Y4SnAsTe2 (P2/m)
functional: r2SCAN+rVV10
elastic constant (C46): 19.8 GPa

La2RhSi3 (lanthanum rhodium silicide) (No. 191)
functional: r2SCAN
elastic constant (C11): 211 GPa
elastic constant (C12): 72.4 GPa
elastic constant (C13): 50.4 GPa
elastic constant (C33): 149 GPa
elastic constant (C44): 50.9 GPa

Mn2CrTe6 (manganese chromium telluride) (No. 162)
functional: r2SCAN+rVV10
elastic constant (C11): 73.2 GPa
elastic constant (C12): 22.3 GPa
elastic constant (C13): 26.8 GPa
elastic constant (C33): 36.5 GPa
elastic constant (C44): 10.8 GPa
elastic constant (C15): 7.7 GPa

Ca3Ag3SbAs2 (No. 189)
functional: r2SCAN
elastic constant (C11): 108 GPa
elastic constant (C12): 33.5 GPa
elastic constant (C13): 42.7 GPa
elastic constant (C33): 119 GPa
elastic constant (C44): 40.7 GPa

Hf-Ir-Au compound Hf2IrAu (No. 123)
functional: r2SCAN
remark: elastically unstable
elastic constant (C11): 162 GPa
elastic constant (C12): 181 GPa
elastic constant (C13): 176 GPa
elastic constant (C33): 227 GPa
elastic constant (C44): 57.1 GPa
elastic constant (C66): 56.4 GPa

Pd-Pt-Al compound Pd3Pt2Al (No. 65)
functional: r2SCAN
elastic constant (C11): 269 GPa
elastic constant (C12): 188 GPa
elastic constant (C13): 180 GPa
elastic constant (C22): 269 GPa
elastic constant (C23): 191 GPa
elastic constant (C33): 257 GPa

Sr-Sc-Mg compound SrSc2Mg9 (No. 166)
functional: r2SCAN
elastic constant (C11): 76.1 GPa
elastic constant (C12): 22.2 GPa
elastic constant (C13): 19.3 GPa
elastic constant (C33): 76.5 GPa
elastic constant (C44): 26.3 GPa
elastic constant (C14): 2.8 GPa

C7H6Br2N4Zn (No. 14)
functional: r2SCAN+rVV10
elastic constant (C46): 0.7 GPa

LiGe (I41/a)
functional: r2SCAN
elastic constant (C11): 85.2 GPa
elastic constant (C12): 17.0 GPa
elastic constant (C13): 33.3 GPa
elastic constant (C33): 64.8 GPa
elastic constant (C44): 33.7 GPa
elastic constant (C66): 26.4 GPa

Y3Ag2Sn4 (C2/m)
functional: r2SCAN
elastic constant (C11): 90.4 GPa
elastic constant (C12): 71.7 GPa
elastic constant (C13): 37.7 GPa
elastic constant (C22): 130 GPa
elastic constant (C23): 37.4 GPa
elastic constant (C33): 151 GPa

YMg2GeN (P4/mmm)
functional: r2SCAN
elastic constant (C11): 180 GPa
elastic constant (C12): 64.3 GPa
elastic constant (C13): 39.0 GPa
elastic constant (C33): 218 GPa
elastic constant (C44): 79.0 GPa
elastic constant (C66): 99.7 GPa

La-Rh-Ga compound LaRhGa2 (No. 65)
functional: r2SCAN
elastic constant (C44): 40.0 GPa
elastic constant (C55): 16.9 GPa
elastic constant (C66): 45.1 GPa